Simulation summary

DFT (PBE) gives lithium orthotellurate (10-11) (space group R-3) (t_film = 5.0 Å) a mean distance to the nearest neighbour of 1.895 Å, a distance between the film's outermost nuclei of 3.410 Å and a shortest distance between two atoms of 1.861 Å. r2SCAN meta-GGA predicts that tetragonal strontium magnesium tungstate (100) (t_film = 5.6 Å) has a mean distance to the nearest neighbour of 1.953 Å, a distance between the film's outermost nuclei of 5.141 Å and a shortest distance between two atoms of 1.792 Å. DFT (PBE) gives GaCuAsBr (11-20) (space group R3m) (t_film = 8.1 Å) a mean distance to the nearest neighbour of 2.372 Å, a distance between the film's outermost nuclei of 6.843 Å and a shortest distance between two atoms of 2.308 Å. r2SCAN meta-GGA predicts that ordered Ga0.5Al0.5P (11-20) (space group P3m1) (t_film = 3.8 Å) has a mean distance to the nearest neighbour of 2.284 Å, a distance between the film's outermost nuclei of 2.267 Å and a shortest distance between two atoms of 2.277 Å. DFT (PBEsol) predicts that a (111) film of TiCo3 (about 8 Å thick, with Rh for the outermost Co) has a mean distance to the nearest neighbour of 2.476 Å, a height between the outermost atoms of 6.300 Å and a distance from a replaced site to the nearest atom of the rest of the film of 2.513 Å. DFT (PBE) gives the (001) surface of NiCr2Te4 (space group C2/m) (17.9 Å film) a mean distance to the nearest neighbour of 2.642 Å, a distance between the film's outermost nuclei of 17.02 Å and a shortest distance between two atoms of 2.560 Å. DFT-LDA predicts that 2H-copper(I) gallium oxide (10-10) (space group P63/mmc) (t_film = 12.7 Å) has a mean distance to the nearest neighbour of 1.846 Å, a distance between the film's outermost nuclei of 11.82 Å and a shortest distance between two atoms of 1.806 Å. DFT (PBE) gives orthorhombic barium difluoride (001) (space group Pnma) (t_film = 16.0 Å) a mean distance to the nearest neighbour of 2.610 Å, a distance between the film's outermost nuclei of 14.41 Å and a shortest distance between two atoms of 2.556 Å. DFT (PBEsol) gives copper (311) (space group Fm-3m) (t_film = 14.0 Å) a mean distance to the nearest neighbour of 2.479 Å, a distance between the film's outermost nuclei of 12.67 Å and a shortest distance between two atoms of 2.439 Å. DFT (PBEsol) predicts that ordered Sr0.5Ca0.5F2 (11-20) (space group R-3m) (t_film = 7.9 Å) has a mean distance to the nearest neighbour of 2.313 Å, a distance between the film's outermost nuclei of 6.026 Å and a shortest distance between two atoms of 2.236 Å. DFT (PBE) predicts that the (110) surface of Fe2Ni (space group I4/mmm) (8.8 Å film) has a mean distance to the nearest neighbour of 2.465 Å, a distance between the film's outermost nuclei of 6.995 Å and a shortest distance between two atoms of 2.448 Å. DFT (PBE) gives the (11-20) surface of Ca2F3Cl (space group R3m) (5.9 Å film) a mean distance to the nearest neighbour of 2.293 Å, a distance between the film's outermost nuclei of 4.755 Å and a shortest distance between two atoms of 2.168 Å.